Relaxed structures from a DFT study of Cr on W's site at the ⟨100⟩ edge dislocation in W (Im-3m)

They can include metastable forms and reference structures, such as a clean host or a free molecule. Learned potentials proposed many of the starting structures, and made any amorphous part.

The defect in the dipole's cell (CrW587), relaxed in PBEsol with the first 380 atoms held:
588
Lattice="33.445 0 0 0.0809 31.2054 2.2307 0 0 8.9226" pbc="T T T"
W 2.45 0.112 2.232
W 15.821 0.064 2.232
W 5.795 0.27 2.232
W 12.425 0.322 2.232
W 9.115 0.389 2.233
W 24.232 1.835 2.231
W 20.968 1.888 2.232
W 27.504 1.912 2.231
W 30.802 2.045 2.232
W 17.658 2.068 2.232
W 0.664 2.185 2.232
W 3.999 2.333 2.232
W 14.274 2.309 2.232
W 7.396 2.539 2.232
W 10.779 2.627 2.232
W 22.636 4.068 2.231
W 25.859 4.076 2.231
W 19.402 4.161 2.232
W 29.096 4.163 2.231
W 16.137 4.323 2.232
W 32.348 4.284 2.231
W 2.171 4.414 2.232
W 12.809 4.541 2.233
W 5.481 4.56 2.232
W 8.957 4.834 2.232
W 21.084 6.326 2.231
W 24.266 6.288 2.231
W 27.449 6.329 2.231
W 17.896 6.437 2.232
W 30.641 6.422 2.231
W 0.392 6.541 2.232
W 14.69 6.59 2.232
W 3.595 6.667 2.232
W 11.393 6.681 2.233
W 6.807 6.814 2.232
W 22.718 8.534 2.231
W 25.854 8.534 2.232
W 19.59 8.608 2.232
W 28.993 8.598 2.231
W 16.487 8.743 2.232
W 32.126 8.707 2.232
W 1.792 8.837 2.232
W 13.454 8.913 2.232
W 4.85 8.987 2.232
W 7.802 9.185 2.233
W 10.563 9.183 2.232
W 21.205 10.814 2.231
W 24.3 10.77 2.231
W 27.401 10.803 2.231
W 18.135 10.932 2.232
W 30.495 10.9 2.231
W 0.12 11.032 2.232
W 15.109 11.109 2.232
W 3.159 11.185 2.232
W 12.132 11.34 2.232
W 6.156 11.366 2.233
W 9.147 11.52 2.232
W 31.969 13.237 2.232
W 1.557 13.392 2.232
W 13.679 13.516 2.232
W 4.576 13.559 2.232
W 7.603 13.698 2.233
W 10.657 13.694 2.232
W 33.437 15.603 2.232
W 3.022 15.76 2.233
W 6.063 15.893 2.233
W 9.124 15.944 2.233
W 12.184 15.875 2.233
W 1.46 17.969 2.232
W 4.512 18.101 2.233
W 7.584 18.179 2.233
W 10.661 18.172 2.233
W 2.935 20.306 2.233
W 6.028 20.403 2.233
W 9.13 20.437 2.233
W 1.303 22.499 2.233
W 4.436 22.608 2.233
W 7.576 22.673 2.232
W 10.712 22.672 2.233
W 2.789 24.784 2.233
W 5.981 24.877 2.233
W 9.164 24.918 2.233
W 1.082 26.922 2.233
W 4.334 27.044 2.233
W 7.571 27.131 2.233
W 10.794 27.138 2.233
W 32.765 29.021 2.232
W 2.628 29.161 2.232
W 5.926 29.295 2.233
W 12.462 29.318 2.232
W 9.198 29.371 2.233
W 30.98 31.095 2.232
W 0.782 0.036 4.463
W 4.119 0.189 4.463
W 14.101 0.205 4.463
W 7.46 0.346 4.463
W 10.766 0.388 4.463
W 22.601 1.844 4.462
W 25.863 1.861 4.462
W 19.317 1.969 4.462
W 29.15 1.976 4.462
W 32.454 2.115 4.462
W 15.971 2.182 4.463
W 2.324 2.257 4.463
W 5.684 2.424 4.463
W 12.457 2.529 4.462
W 9.075 2.605 4.463
W 21.022 4.102 4.462
W 24.245 4.059 4.462
W 27.475 4.113 4.462
W 17.77 4.238 4.462
W 30.719 4.221 4.462
W 0.532 4.348 4.462
W 14.488 4.428 4.463
W 3.808 4.481 4.462
W 7.179 4.674 4.463
W 10.594 4.912 4.462
W 22.674 6.297 4.462
W 25.855 6.3 4.462
W 19.489 6.374 4.462
W 29.042 6.37 4.462
W 16.29 6.512 4.463
W 32.237 6.48 4.462
W 1.988 6.603 4.462
W 5.187 6.731 4.463
W 13.061 6.655 4.463
W 8.479 6.904 4.462
W 24.284 8.525 4.462
W 21.151 8.563 4.462
W 27.423 8.559 4.462
W 30.56 8.65 4.462
W 18.032 8.67 4.462
W 0.24 8.77 4.463
W 14.951 8.826 4.463
W 3.329 8.908 4.463
W 11.968 9.009 4.462
W 6.335 9.067 4.464
W 9.197 9.36 4.463
W 22.75 10.782 4.462
W 25.85 10.777 4.462
W 28.95 10.845 4.462
W 19.666 10.865 4.462
W 16.614 11.014 4.463
W 32.033 10.962 4.462
W 1.644 11.107 4.463
W 13.614 11.212 4.463
W 4.661 11.273 4.463
W 7.637 11.475 4.463
W 10.658 11.481 4.463
W 30.446 13.166 4.462
W 0.043 13.313 4.463
W 15.179 13.408 4.463
W 3.068 13.475 4.463
W 6.085 13.639 4.463
W 12.176 13.619 4.463
W 9.13 13.722 4.463
W 31.923 15.524 4.463
W 1.507 15.683 4.463
W 4.54 15.831 4.463
W 13.7 15.797 4.463
W 7.59 15.933 4.464
W 10.656 15.926 4.463
W 33.387 17.894 4.463
W 2.984 18.04 4.463
W 12.194 18.133 4.463
W 6.046 18.15 4.464
W 9.123 18.187 4.464
W 1.396 20.244 4.463
W 4.48 20.361 4.463
W 7.579 20.429 4.463
W 10.68 20.424 4.464
W 2.869 22.557 4.463
W 6.007 22.647 4.463
W 9.146 22.681 4.463
W 1.193 24.726 4.463
W 4.387 24.836 4.464
W 7.574 24.906 4.463
W 10.756 24.91 4.463
W 32.898 26.858 4.463
W 2.711 26.986 4.463
W 5.955 27.093 4.463
W 9.185 27.148 4.463
W 12.408 27.104 4.463
W 0.975 29.091 4.463
W 4.28 29.231 4.463
W 14.113 29.237 4.463
W 7.566 29.345 4.463
W 10.829 29.363 4.463
W 29.31 31.017 4.463
W 32.647 31.17 4.463
W 2.45 0.112 6.693
W 15.821 0.064 6.694
W 5.795 0.27 6.694
W 12.425 0.322 6.694
W 9.115 0.389 6.694
W 24.232 1.835 6.693
W 20.968 1.888 6.693
W 27.504 1.912 6.693
W 30.802 2.045 6.693
W 17.658 2.068 6.693
W 0.664 2.185 6.693
W 3.999 2.333 6.693
W 14.274 2.309 6.694
W 7.396 2.539 6.694
W 10.779 2.627 6.694
W 22.636 4.068 6.693
W 25.859 4.076 6.693
W 19.402 4.161 6.693
W 29.096 4.163 6.693
W 16.137 4.323 6.693
W 32.348 4.284 6.693
W 2.171 4.414 6.693
W 12.809 4.541 6.694
W 5.481 4.56 6.694
W 8.957 4.834 6.694
W 21.084 6.326 6.693
W 24.266 6.288 6.693
W 27.449 6.329 6.693
W 17.896 6.437 6.693
W 30.641 6.422 6.693
W 0.392 6.541 6.693
W 14.69 6.59 6.693
W 3.595 6.667 6.693
W 11.393 6.681 6.694
W 6.807 6.814 6.693
W 22.718 8.534 6.693
W 25.854 8.534 6.693
W 19.59 8.608 6.693
W 28.993 8.598 6.693
W 16.487 8.743 6.693
W 32.126 8.707 6.693
W 1.792 8.837 6.693
W 13.454 8.913 6.693
W 4.85 8.987 6.694
W 7.802 9.185 6.694
W 10.563 9.183 6.694
W 21.205 10.814 6.693
W 24.3 10.77 6.692
W 27.401 10.803 6.693
W 18.135 10.932 6.693
W 30.495 10.9 6.693
W 0.12 11.032 6.693
W 15.109 11.109 6.693
W 3.159 11.185 6.693
W 12.132 11.34 6.693
W 6.156 11.366 6.694
W 9.147 11.52 6.694
W 31.969 13.237 6.693
W 1.557 13.392 6.693
W 13.679 13.516 6.694
W 4.576 13.559 6.694
W 7.603 13.698 6.694
W 10.657 13.694 6.694
W 33.437 15.603 6.694
W 3.022 15.76 6.694
W 6.063 15.893 6.694
W 9.124 15.944 6.694
W 12.184 15.875 6.694
W 1.46 17.969 6.694
W 4.512 18.101 6.694
W 7.584 18.179 6.694
W 10.661 18.172 6.694
W 2.935 20.306 6.694
W 6.028 20.403 6.694
W 9.13 20.437 6.694
W 1.303 22.499 6.694
W 4.436 22.608 6.694
W 7.576 22.673 6.694
W 10.712 22.672 6.694
W 2.789 24.784 6.694
W 5.981 24.877 6.694
W 9.164 24.918 6.694
W 1.082 26.922 6.694
W 4.334 27.044 6.694
W 7.571 27.131 6.694
W 10.794 27.138 6.694
W 32.765 29.021 6.693
W 2.628 29.161 6.694
W 5.926 29.295 6.694
W 12.462 29.318 6.694
W 9.198 29.371 6.694
W 30.98 31.095 6.693
W 0.782 0.036 8.924
W 4.119 0.189 8.924
W 14.101 0.205 8.925
W 7.46 0.346 8.925
W 10.766 0.388 8.925
W 22.601 1.844 8.924
W 25.863 1.861 8.924
W 19.317 1.969 8.924
W 29.15 1.976 8.924
W 32.454 2.115 8.924
W 15.971 2.182 8.924
W 2.324 2.257 8.924
W 5.684 2.424 8.925
W 12.457 2.529 8.924
W 9.075 2.605 8.925
W 21.022 4.102 8.924
W 24.245 4.059 8.924
W 27.475 4.113 8.924
W 17.77 4.238 8.924
W 30.719 4.221 8.924
W 0.532 4.348 8.924
W 14.488 4.428 8.925
W 3.808 4.481 8.924
W 7.179 4.674 8.924
W 10.594 4.912 8.924
W 22.674 6.297 8.924
W 25.855 6.3 8.924
W 19.489 6.374 8.924
W 29.042 6.37 8.923
W 16.29 6.512 8.924
W 32.237 6.48 8.924
W 1.988 6.603 8.924
W 5.187 6.731 8.925
W 13.061 6.655 8.925
W 8.479 6.904 8.924
W 24.284 8.525 8.924
W 21.151 8.563 8.924
W 27.423 8.559 8.924
W 30.56 8.65 8.924
W 18.032 8.67 8.924
W 0.24 8.77 8.924
W 14.951 8.826 8.924
W 3.329 8.908 8.924
W 11.968 9.009 8.924
W 6.335 9.067 8.925
W 9.196 9.36 8.925
W 22.75 10.782 8.924
W 25.85 10.777 8.924
W 28.95 10.845 8.924
W 19.666 10.865 8.924
W 16.614 11.014 8.925
W 32.033 10.962 8.924
W 1.644 11.107 8.925
W 13.614 11.212 8.924
W 4.661 11.273 8.925
W 7.637 11.475 8.925
W 10.658 11.481 8.925
W 30.446 13.166 8.924
W 0.043 13.313 8.925
W 15.179 13.408 8.924
W 3.068 13.475 8.924
W 6.085 13.639 8.925
W 12.176 13.619 8.925
W 9.13 13.722 8.925
W 31.923 15.524 8.924
W 1.507 15.683 8.924
W 4.54 15.831 8.924
W 13.7 15.797 8.924
W 7.59 15.933 8.924
W 10.656 15.926 8.924
W 33.387 17.894 8.923
W 2.984 18.04 8.924
W 12.194 18.133 8.924
W 6.046 18.15 8.924
W 9.123 18.187 8.924
W 1.396 20.244 8.924
W 4.48 20.361 8.924
W 7.579 20.429 8.924
W 10.68 20.424 8.924
W 2.869 22.557 8.924
W 6.007 22.647 8.924
W 9.146 22.681 8.924
W 1.193 24.726 8.924
W 4.387 24.836 8.924
W 7.574 24.906 8.924
W 10.756 24.91 8.924
W 32.898 26.858 8.924
W 2.711 26.986 8.924
W 5.955 27.093 8.924
W 9.185 27.148 8.924
W 12.408 27.104 8.924
W 0.975 29.091 8.924
W 4.28 29.231 8.924
W 14.113 29.237 8.924
W 7.566 29.345 8.924
W 10.829 29.363 8.924
W 29.31 31.017 8.923
W 32.647 31.17 8.924
W 22.772 13.034 2.231
W 25.849 13.032 2.231
W 19.712 13.13 2.232
W 28.917 13.11 2.231
W 16.682 13.301 2.232
W 21.249 15.326 2.231
W 24.31 15.267 2.231
W 27.366 15.328 2.231
W 18.22 15.496 2.232
W 30.405 15.453 2.231
W 15.209 15.699 2.232
W 22.776 17.511 2.231
W 25.822 17.532 2.231
W 19.747 17.675 2.231
W 28.845 17.665 2.231
W 31.868 17.82 2.232
W 16.743 17.895 2.232
W 13.719 18.073 2.232
W 24.268 19.724 2.231
W 21.295 19.84 2.231
W 27.248 19.877 2.231
W 30.255 20.031 2.232
W 18.316 20.083 2.232
W 33.304 20.176 2.232
W 15.293 20.274 2.232
W 12.224 20.395 2.232
Cr 22.799 21.823 2.231
W 25.554 22.094 2.231
W 28.547 22.237 2.231
W 19.987 22.257 2.232
W 31.625 22.372 2.232
W 16.946 22.458 2.232
W 13.843 22.601 2.232
W 22.127 24.241 2.232
W 26.604 24.435 2.232
W 29.831 24.542 2.232
W 18.768 24.598 2.232
W 33.036 24.664 2.232
W 15.55 24.77 2.232
W 12.351 24.882 2.232
W 24.191 26.284 2.231
W 20.773 26.567 2.232
W 27.976 26.654 2.232
W 31.261 26.792 2.232
W 17.333 26.87 2.232
W 14.04 27.045 2.232
W 22.62 28.621 2.232
W 25.989 28.628 2.231
W 19.212 28.866 2.232
W 29.438 28.878 2.232
W 15.788 29.13 2.232
W 24.311 30.809 2.232
W 20.998 30.903 2.232
W 27.623 30.926 2.232
W 17.616 31.132 2.232
W 24.162 21.942 4.4
W 21.458 22.119 4.427
W 24.31 13.021 4.462
W 21.239 13.071 4.462
W 27.385 13.063 4.462
W 18.192 13.208 4.462
W 22.778 15.28 4.462
W 25.842 15.283 4.462
W 19.73 15.4 4.462
W 28.888 15.386 4.462
W 16.713 15.598 4.462
W 24.301 17.496 4.461
W 21.254 17.574 4.461
W 27.335 17.591 4.461
W 30.355 17.742 4.462
W 18.246 17.785 4.462
W 15.236 17.993 4.463
W 22.775 19.714 4.459
W 25.767 19.781 4.459
W 19.807 19.963 4.461
W 28.75 19.953 4.462
W 31.776 20.105 4.462
W 16.811 20.187 4.462
W 13.763 20.343 4.463
W 27.052 22.166 4.459
W 30.08 22.305 4.462
W 18.483 22.364 4.462
W 33.183 22.437 4.463
W 15.402 22.538 4.463
W 12.281 22.646 4.463
W 24.933 24.413 4.476
W 20.396 24.482 4.454
W 28.231 24.484 4.462
W 31.438 24.602 4.463
W 17.164 24.69 4.462
W 13.949 24.836 4.463
W 22.549 26.398 4.457
W 26.297 26.566 4.464
W 29.63 26.729 4.463
W 19.018 26.754 4.458
W 15.681 26.966 4.462
W 24.316 28.567 4.461
W 20.934 28.721 4.459
W 27.756 28.789 4.462
W 17.488 29.011 4.461
W 31.109 28.952 4.462
W 22.659 30.834 4.462
W 25.961 30.846 4.462
W 19.319 31.009 4.461
W 22.773 13.034 6.692
W 25.849 13.031 6.693
W 19.711 13.129 6.693
W 28.918 13.11 6.693
W 16.682 13.3 6.693
W 21.248 15.326 6.693
W 24.31 15.267 6.693
W 27.366 15.326 6.692
W 18.218 15.494 6.693
W 30.405 15.453 6.693
W 15.208 15.7 6.693
W 22.776 17.507 6.693
W 25.824 17.529 6.692
W 19.746 17.671 6.693
W 28.845 17.664 6.693
W 31.868 17.82 6.693
W 16.744 17.896 6.693
W 13.719 18.073 6.693
W 24.28 19.707 6.693
W 21.285 19.824 6.693
W 27.253 19.871 6.692
W 30.257 20.031 6.693
W 18.315 20.084 6.693
W 33.304 20.176 6.693
W 15.292 20.274 6.693
W 12.225 20.395 6.694
W 22.843 21.936 6.693
W 25.581 22.073 6.692
W 28.552 22.235 6.693
W 19.977 22.266 6.693
W 31.626 22.371 6.693
W 16.945 22.459 6.693
W 13.843 22.602 6.694
W 22.031 24.385 6.692
W 26.605 24.429 6.693
W 29.831 24.541 6.693
W 18.761 24.602 6.694
W 33.036 24.665 6.694
W 15.549 24.771 6.693
W 12.351 24.883 6.694
W 24.185 26.295 6.692
W 20.705 26.616 6.693
W 27.975 26.653 6.693
W 31.261 26.792 6.693
W 17.33 26.873 6.693
W 14.039 27.046 6.694
W 22.614 28.623 6.693
W 25.988 28.627 6.692
W 19.193 28.881 6.693
W 29.438 28.878 6.693
W 15.788 29.131 6.694
W 24.311 30.809 6.693
W 20.996 30.904 6.693
W 27.623 30.926 6.693
W 17.612 31.135 6.693
W 24.31 13.021 8.923
W 21.238 13.071 8.923
W 27.385 13.063 8.923
W 18.192 13.207 8.924
W 22.778 15.28 8.923
W 25.842 15.283 8.923
W 19.73 15.4 8.923
W 28.888 15.386 8.924
W 16.713 15.597 8.924
W 24.302 17.496 8.924
W 21.254 17.574 8.925
W 27.335 17.591 8.924
W 30.355 17.742 8.924
W 18.247 17.785 8.924
W 15.236 17.993 8.924
W 22.775 19.714 8.926
W 25.767 19.78 8.926
W 19.807 19.963 8.925
W 28.75 19.953 8.923
W 31.776 20.105 8.924
W 16.811 20.187 8.923
W 13.763 20.343 8.924
W 27.052 22.166 8.925
W 30.08 22.305 8.924
W 18.483 22.364 8.924
W 33.183 22.437 8.924
W 15.402 22.538 8.924
W 12.281 22.646 8.924
W 24.933 24.413 8.913
W 20.396 24.482 8.933
W 28.231 24.484 8.924
W 31.438 24.602 8.924
W 17.164 24.69 8.924
W 13.949 24.836 8.924
W 22.55 26.397 8.931
W 26.296 26.566 8.922
W 29.63 26.729 8.924
W 19.018 26.754 8.929
W 15.682 26.966 8.924
W 24.316 28.567 8.925
W 20.934 28.721 8.928
W 27.756 28.789 8.924
W 17.488 29.011 8.926
W 31.109 28.952 8.924
W 22.659 30.834 8.924
W 25.961 30.846 8.923
W 19.319 31.009 8.925
W 24.162 21.941 8.985
W 21.458 22.12 8.96
